Computed values

Task: estimate the r2SCAN meta-GGA result for CuSr2O2BrI (I4mm).
Answer: average volume per atom 22.2 Å^3/atom

Q: What does HSE06 hybrid DFT give for a neutral oxygen vacancy defect (VO) (next to 2 Si) in SnHfSi2O8 (Cmmm) (24-atom supercell)?
A: The largest displacement of a host atom is 0.102 Å.

Q: What does HSE06 hybrid DFT give for a chlorine atom occupying an oxygen lattice site (ClO) (site 2 of 3) in Fe4Sr4O11 (Cmmm) (1-in-22 replacement) (remark: not the ground state)?
A: The total spin magnetic moment of the cell is 37 μB and the maximum local spin moment is 4.090 μB.

Task: estimate the r2SCAN meta-GGA result for a (10-10) thin film of Cu2RhSc3 (~8 Å thick ({211} of the parent cubic lattice), outermost Cu replaced by Au).
Answer: work function φ 3.53 eV